First-principles data

compound  symmetry  case  method  remark  result
Nb3Co2Al3  P-62m  -  PBEsol+SOC  -  magnetic moment per atom 0.21 μ_B/atom
orthorhombic In₃PAs₂  Imm2  (001)-plane biaxial strain: +1.6%  r²SCAN  -  largest P–ligand distance in the first coordination shell 2.592 Å; (001) out-of-plane strain -1.764 %
orthorhombic Na₂MnS₂  Ibam  -  rMS-RPBEl  not the ground state; doubtful: it includes the strain energy of another functional's geometry  ΔHf -0.97 eV per atom
rhombohedral Ta₄C₃P  R3̄m  -  r²SCAN  -  atomic volume 12.3 Å^3/atom
Ag8Co  I4/mmm  -  r²SCAN  not the ground state  polycrystalline shear wave velocity 1.798 km s⁻¹; ΘD (elastic) 235.5 K
monoclinic AlBPSb  Pm  -  MACE-MPA-0 (machine-learned potential)  -  compression modulus 79 GPa
V2IrRh  Cmmm  +1.8% shear strain between [100] and [001]  r²SCAN  -  near-Fermi-level density of states (DOS, window half-width ≈ 0.2 eV) 0.535 states/eV per atom; E_strain 1.038 meV per atom; tangential stress 1.360 GPa
full-Heusler FeCo₂Ge  -  -  PBEsol+DMFT  -  largest long-lived d-shell local moment in the paramagnetic state 2.548 μB; max. instantaneous d moment 2.742 μB
monoclinic SnGeSeTe  Pm  (001)-plane biaxial strain: -3%  r²SCAN+rVV10  -  largest Ge–ligand distance in the first coordination shell 2.740 Å; (001) out-of-plane strain 1.433 %
rhombohedral Y₂PtPd₃  R3̄m  -  r²SCAN  -  calculated VBM–CBM gap 0.00 eV
orthorhombic Ga₃AlP₂As₂  Fmm2  -  PET-MAD-S 1.6+D3(BJ) (machine-learned potential)  -  atomic volume 21.2 Å^3/atom
orthorhombic TaMoIrRh  Pmmm  -  LDA  doubtful  Fermi velocity averaged over the Fermi surface 5.771 10⁵ m/s
Cr2AgS4  Fd-3m  spins parallel  HSE06  -  magnetic moment per atom 0.77 μ_B/atom
Ti2ZnGa  P4/mmm  +2.4% biaxial strain in the (001) plane  PBEsol  -  near-Fermi-level density of states (DOS, window half-width ≈ 0.2 eV) 0.878 states/eV per atom; Fermi velocity averaged over the Fermi surface 2.405 10⁵ m/s; E_strain 5.096 meV per atom; mean in-plane stress σ∥ (positive = tensile) 2.451 GPa
trigonal Ni₃CuAl₂  P3m1  -  HISS  -  atomic volume 11.9 Å^3/atom
InGaAl3Sb5  R3m  +3% biaxial strain in the (0001) plane  HSE06  -  calculated VBM–CBM gap 0.47 eV